| Formula | Space group | System | Functional | Remark | Result |
|---|---|---|---|---|---|
| kravtsovite (PdAg2S) | - | (110)-oriented surface | r2SCAN | - | workfunction 4.16 eV |
| B6Sb | R-3m | - | r2SCAN | - | density ρ 4.29 g/cm³; decomposition energy (negative if stable) 1 meV/atom; E_coh per atom 5.67 eV per atom |
| Si9O4N6 | P21 | neutral N vacancy, N-rich | r2SCAN | - | E_form 5.73 eV |
| HgZnGa3As3Se2 | Pca21 | - | r2SCAN+rVV10 | - | bulk modulus B_0 67 GPa |
| Sc5InN5 | P4/mmm | - | PBEsol | - | bulk modulus B_0 130 GPa |
| FePtP6 | P2/c | - | HSE06 | - | calculated bandgap 0.58 eV |
| YBC | Cmcm | - | PBEsol, with faces that a learned potential relaxed and DFT didn't | - | 5 nm particle formation energy from slabs optimized with a machine learning potential rather than DFT -0.337 eV per atom |
| Hf2GeTe2 | R-3m | - | r2SCAN | - | density ρ 8.57 g/cm³; decomposition energy (negative if stable) 10 meV/atom; E_coh per atom 5.10 eV per atom; DOS(E_F) 0.25 per eV per atom |
| Sr3SnF2 | Cmcm | - | r2SCAN+rVV10 | - | magnetic moment 0.00 Bohr magnetons per atom |
| MgZrS2 | P63/mmc | - | r2SCAN | - | volume per atom 17.7 Å^3/atom |
| inverse spinel NiAl2O4 | P4122 | - | r2SCAN+U | - | magnetic moment 0.00 Bohr magnetons per atom |
| Ti2MoHg | Fm-3m | (111)-oriented surface | r2SCAN+rVV10 | - | workfunction 4.01 eV |
| Ti3BO | Pmn21 | no spin | r2SCAN | - | volume per atom 11.5 Å^3/atom |
| Fe3Ir2Ga | Immm | (001)-oriented surface, slab: large | r2SCAN | - | ΔE_O* (r2SCAN) 0.65 eV |
| Be2SiC2 | P42/nmc | - | r2SCAN+rVV10 | - | shear modulus G 206 GPa; modulus of elasticity 461 GPa |
| LiP3H2 | Cc | - | HSE06 | - | calculated minimum direct energy gap 3.04 eV |
| CsBaMgF5 | P4/nmm | - | HSE06 | - | calculated bandgap 7.95 eV |
| Ti2VC3 | C2/m | - | r2SCAN | - | bulk modulus B_0 283 GPa |
| Mn2ZnC | P63/mmc | - | r2SCAN | the magnetic order is undecided | magnetic moment 0.00 Bohr magnetons per atom |
| CuCd2InSe4 | I-42m | neutral Cd vacancy | r2SCAN+rVV10 | - | change in net magnetic moment per vacancy 0.00 Bohr magnetons |
| HfTi2Ta2C4As | P63/mmc | - | PBEsol | - | shear modulus G 163 GPa; modulus of elasticity 403 GPa |
| K3Cu(CN)4 | R3c | - | HSE06 | - | calculated bandgap 5.56 eV |
| GaAlO3 | P21/c | - | HSE06 | - | volume per atom 9.0 Å^3/atom |
| Ni7Pd3 | C2/m | - | r2SCAN | - | formation energy 0.04 eV per atom |
| Ba2TiS4 | Pnma | (001)-oriented surface, slab: large | the study of adsorption in HSE06 (starting from r2SCAN's structures) | - | ΔE_H* (HSE06) 0.80 eV |
| Lu2Ac3Al3O12 | Ia-3d | - | r2SCAN | - | formation energy -3.61 eV per atom |
| ordered Ga0.5Al1.5Te3 | P21 | - | DD-r2SCANH with spin-orbit coupling | - | calculated bandgap 2.14 eV |
| Sc4WRu5 | P4/m | (130)-oriented surface | r2SCAN | - | E_surf 2.36 J m-2 |
| Mo2PtN | P63/mmc | (21-30)-oriented surface | r2SCAN | - | E_surf 2.27 J m-2 |
| Zr2Ta2W3O2 | I4/mmm | (001) surface | r2SCAN+rVV10 | - | E_surf 2.64 J m-2 |
| Cu4Zr3Te6 | C2/m | - | r2SCAN+rVV10 | - | volume per atom 24.4 Å^3/atom |
| Cd5I8 | P2/m | - | r2SCAN+rVV10 | - | formation energy -0.59 eV per atom |